When BaGd2O3 [P-3m1] is calculated with r2SCAN (remark: not the ground state), the volume is 16.4 Å³ per atom.